We ran LDA on Cu substituting for Co in CoAl5 (I4/mcm) (1 in 4) and found that its average DOS within approximately ±0.4 eV of the Fermi level is 0.326 states/eV per atom.
We ran SCAN on Rh substituting for Hf in tetragonal SrHfO3 (I4/mcm) (1 in 6) and found that its M_tot per cell is 1 μB and its maximum atom-resolved spin moment is 0.600 μB.
When tetragonal Br2 C4 Cs2 N4 Ni1 Pd1 (#139) is calculated with r2SCANh, the maximum atom-resolved spin moment is 1.664 μB.
When Te replacing Se (3-fold site) in rhombohedral SrMo6Se8 (strontium molybdenum selenide) (#148) (1-in-16 replacement) is calculated with optB88-vdW (remark: doubtful: it includes the strain energy of another functional's geometry), the substitutional energy is 1.04 eV.
When a neutral vacancy on the C sublattice (site 3 of 3) in trigonal C1 N1 Nb1 Ta1 (#156) (48 atoms per supercell) is calculated with r2SCAN+SOC, the average DOS within approximately ±0.4 eV of the Fermi level is 0.365 states/eV per atom.
When monoclinic ordered GeS0.4Se0.2Te0.4 (#8) is calculated with MS-PBEl (remark: doubtful: it includes the strain energy of another functional's geometry), the ΔEf is -0.07 eV/atom.
We ran GGA-PBEsol on a (110) slab of tetragonal Y-Ag compound YAg8 (#139) (12.4 Å thick) and found that its work function Φ is 4.25 eV.
We ran r2SCAN+D3(BJ) on a (100) slab of tetragonal Sr-Pd-Zn-Sn compound SrPdZnSn2 (#129) (6.8 Å thick) and found that its surface formation energy is 1.04 J m-2.
When Ag substituting for Cd (site 2 of 6) in Cd3ZnS3Te (P1) (1 in 12) is calculated with LDA (remark: doubtful: it includes the strain energy of another functional's geometry), the substitutional energy is 1.16 eV.
We ran HSE on hexagonal Ti-Pt-Sn compound Ti6PtSn2 (#189) and found that its average DOS within approximately ±0.4 eV of the Fermi level is 0.686 states/eV per atom.
When a neutral Zr vacancy in YZrSe3 (P-1) (30-atom cell, from the pure elements) is calculated with TM (remark: doubtful: it includes the strain energy of another functional's geometry), the formation enthalpy is 1.89 eV.
We ran GGA-PBEsol on a (100) film of Mg-Pt-Ga compound Mg4Pt2Ga3 (about 14 Å thick, orientation given in the ordered crystal's axes, with lithium in place of the outermost magnesium) and found that its average nearest-neighbor distance ⟨dNN⟩ is 2.611 Å, its distance between the outermost atomic planes is 12.29 Å and its distance from a substituted site to the nearest host atom in the film is 2.683 Å.